DFT results

Within r2SCAN+rVV10, Mg2HgZn2Se5 [No. 119] is found to have a theoretical E_gap of 1.41 eV.
ordered Sr0.5Ca0.5S [No. 123] was studied in HSEsol, where its theoretical E_gap equals 3.26 eV.
Within an optimally tuned hybrid with spin-orbit coupling, Li2SrSnSe4 [No. 121] is found to have a theoretical E_gap of 3.30 eV.
LuYWO6 [No. 2] was studied in r²SCAN, where its theoretical E_gap equals 3.02 eV.